- CdV2O5Cl2 (No. 11): r²SCAN+rVV10 shear modulus 18 GPa, Young's modulus 46 GPa
- BeAlB (No. 216): DFT (PBE) shear modulus 129 GPa, Young's modulus 297 GPa
- MnVO2F4 (No. 1): r²SCAN+U shear modulus 39.6 GPa, Young's modulus 84.1 GPa
- W2Ni2BeB (No. 31): DFT (r2SCAN) shear modulus 175.6 GPa, Young's modulus 439 GPa